- ScBiAl₂O₆ (space group R3, No. 146), +0.8% uniaxial strain along [1-100]: PET-MAD-S 1.6+D3(BJ) (machine-learned potential) volume per atom 10.3 Å3/atom